DFT results

| crystal | symmetry | case | theory | remark | result |
|---|---|---|---|---|---|
| corundum (Al2O3) | - | N–vacancy defect pair (N(O)–V(O)), total spin moment of 0 μB in the +3 charge state and 1 μB in the +2 charge state, with a metastable structure in the +3 charge state | HISS | a lower electronic state was found; such values missed their lab check | relaxation energy in charge state +3, from the equilibrium geometry of charge state +2 2.52 eV; relaxation energy in charge state +2, from the equilibrium geometry of charge state +3 4.81 eV |
| 4H-SiC | P63mc, #186 | B–Mg defect pair (B(C)–Mg(Si)), hk configuration, Si(h) and C(k) sites, total magnetic moment 1 μ_B for q = 0 and 0 μ_B for q = -1 | HISS | one charge is never the lowest (negative U); such values missed their lab check | relaxation energy in charge state 0, from the equilibrium geometry of charge state -1 0.41 eV; Huang–Rhys factor S for relaxation in charge state 0 from the geometry of charge state -1 6.1; effective vibrational quantum ħΩ at charge 0 along the generalized coordinate Q between charge states 0 and -1 60 meV; relaxation energy in charge state -1, from the equilibrium geometry of charge state 0 0.48 eV; Huang–Rhys factor S for relaxation in charge state -1 from the geometry of charge state 0 6.7; effective vibrational quantum ħΩ at charge -1 along the generalized coordinate Q between charge states 0 and -1 65 meV |